First-principles data

compound; symmetry; case; theory; result
Zn2SnCdTe4; I-4, #82; (100) face, 9.8 Å film; r2SCAN+rVV10; ionisation energy 5.28 eV
Zr2PtGe2; P4/mbm; (100) surface, 9.8 Å film; HSE06 hybrid DFT; near-Fermi-level density of states (DOS, window half-width ≈ 0.2 eV) 0.399 states/eV per atom